First-principles data

Crystal	Space group	Theory	Unit-cell parameter a [Å]	expt.
Co2O4Zn	No. 227	PBE+U	8.159	a = 8.047 Å (spinel)